crystal; space group; case; theory; remark; mean distance from the Sb site to its 4 nearest neighbours [Å]
orthorhombic Cs₃O₄Sb; Imm2, orthorhombic; -; HSE06; doubtful: two programs disagree under PBEsol; 1.886
triclinic F₅MgSb; P-1, triclinic; lattice parameters set to MgAuF₅ values; PBEsol; -; 2.119